[r2SCAN+rVV10] Rb2Tl2Te2S in C2/m: electrons per atom (filled shells, Rb 4p) = 6.0, band centre from the Fermi level (filled shells, Rb 4p) = -11.54 eV, electrons per atom (filled shells, Tl 6s) = 1.6, band centre from the Fermi level (filled shells, Tl 6s) = -5.56 eV, electrons per atom (filled shells, Tl 6p) = 1.4, electrons per atom (filled shells, Te 5s) = 1.8
[r²SCAN] LaRhPdSn2 in #11: electrons per atom (filled shells, La 5d) = 2.0, band centre from the Fermi level (filled shells, La 5d) = -2.24 eV, electrons per atom (filled shells, La 4f) = 0.2, band centre from the Fermi level (filled shells, La 4f) = -1.69 eV, electrons per atom (filled shells, Rh 4d) = 8.5, band centre from the Fermi level (filled shells, Rh 4d) = -2.35 eV
[r2SCAN+rVV10] C15H19ClN2Pd in #2: electrons per atom (filled shells, N 2p) = 3.4, band centre from the valence band top (filled shells, N 2p) = -6.03 eV, electrons per atom (filled shells, H 1s) = 0.6, band centre from the valence band top (filled shells, H 1s) = -5.96 eV, electrons per atom (filled shells, Pd 4d) = 8.8, band centre from the valence band top (filled shells, Pd 4d) = -1.59 eV
[r2SCAN+rVV10] Pb2HgO2Br2 in #12: electrons per atom (filled shells, Pb 6s) = 1.9, band centre from the valence band top (filled shells, Pb 6s) = -6.18 eV, electrons per atom (filled shells, Pb 6p) = 1.0, band centre from the valence band top (filled shells, Pb 6p) = -2.93 eV, electrons per atom (filled shells, Hg 5d) = 9.8, band centre from the valence band top (filled shells, Hg 5d) = -6.04 eV
[r2SCAN+rVV10] CoAu2(CN)8·8H2O in P-1: electrons per atom (filled shells, O 2p) = 5.0, band centre from the valence band top (filled shells, O 2p) = -5.14 eV, electrons per atom (filled shells, N 2p) = 3.6, band centre from the valence band top (filled shells, N 2p) = -4.26 eV, electrons per atom (filled shells, H 1s) = 0.4, band centre from the valence band top (filled shells, H 1s) = -8.23 eV
[r²SCAN] Cu2V2O7 in Fdd2: electrons per atom (filled shells, Cu 3d) = 9.1, band centre from the valence band top (filled shells, Cu 3d) = -1.89 eV, electrons per atom (filled shells, V 3d) = 2.9, band centre from the valence band top (filled shells, V 3d) = -3.86 eV, electrons per atom (filled shells, O 2p) = 4.9, band centre from the valence band top (filled shells, O 2p) = -3.15 eV
[r2SCAN+U] Er3Fe5O12 in Ia-3d: electrons per atom (filled shells, Er 5d) = 1.2, band centre from the valence band top (filled shells, Er 5d) = -3.38 eV, electrons per atom (filled shells, Fe 3d) = 5.7, band centre from the valence band top (filled shells, Fe 3d) = -5.35 eV, electrons per atom (filled shells, O 2p) = 5.1, band centre from the valence band top (filled shells, O 2p) = -2.74 eV
[r²SCAN] La5Ag2Zn in I4/mcm: electrons per atom (filled shells, La 5d) = 2.4, band centre from the Fermi level (filled shells, La 5d) = -1.21 eV, electrons per atom (filled shells, La 4f) = 0.1, band centre from the Fermi level (filled shells, La 4f) = -0.97 eV, electrons per atom (filled shells, Ag 4d) = 9.7, band centre from the Fermi level (filled shells, Ag 4d) = -5.13 eV